Within HSE06, as a correction to r2SCAN+rVV10, the (10-2) surface plane of yttrium iridium oxide (Y2IrO6) [P2_1/c] is found to have an IP_HSE06 of 7.47 eV and a hybrid-functional (HSE06) electron affinity at the most stable facet of 5.67 eV.
Within GGA-PBEsol, the (131) surface of Ba5SrO6 [C2/m] is found to have a γ_surf of 0.36 J m⁻².